First-principles data

4H-CSi, started as P63mc by vdW-DF-cx (remark: doubtful: it includes the strain energy of another functional's geometry) => total-energy difference E − E_R3m 0.20 meV per atom
orthorhombic BaO3Ti by MACE-MPA-0 (machine-learned potential) => total-energy difference E − E_R3m 0.92 meV per atom
S2W (Pa-3) by PBE (remark: doubtful: it includes the strain energy of another functional's geometry) => total-energy difference E − E_R3m 679.6 meV per atom
O3SrTi (Amm2) by WC (remark: doubtful: it includes the strain energy of another functional's geometry) => total-energy difference E − E_R3m -1.12 meV per atom
MgAl2O4 spinel (Fd-3m) by SCAN (remark: doubtful: it includes the strain energy of another functional's geometry) => total-energy difference E − E_R3m -46.96 meV per atom
BiP (F-43m) by LDA (VWN) (remark: doubtful: it includes the strain energy of another functional's geometry) => total-energy difference E − E_R3m 376.7 meV per atom
MgO2Zn (P3m1) by WC (remark: doubtful: it includes the strain energy of another functional's geometry) => total-energy difference E − E_R3m -15.37 meV per atom
normal spinel Ga2MgO4 by PBE (remark: doubtful: it includes the strain energy of another functional's geometry) => total-energy difference E − E_R3m -31.43 meV per atom
BiSb (P63mc) by AM05 => total-energy difference E − E_R3m 155.9 meV per atom
rhombohedral KNbO3 (R3m), started as Cc by LDA (remark: doubtful: it includes the strain energy of another functional's geometry) => total-energy difference E − E_R3m 0.13 meV per atom
InSe (F-43m) by LDA (remark: doubtful: it includes the strain energy of another functional's geometry) => total-energy difference E − E_R3m 280.7 meV per atom
CdS2Zn (P3m1) by MACE-MPA-0+D3(BJ) (machine-learned potential) => total-energy difference E − E_R3m -0.44 meV per atom
Cd2SeTe (P3m1) by PBE => total-energy difference E − E_R3m 2.67 meV per atom
CdMgTe2 (P-4m2) by PBEsol => total-energy difference E − E_R3m 1.20 meV per atom
4H-CGe, started as P63mc by GFN1-xTB (tight binding) => total-energy difference E − E_R3m 1.08 meV per atom
zinc-blende CSn (F-43m) by PET-MAD-S 1.6 (machine-learned potential) => total-energy difference E − E_R3m 0.11 meV per atom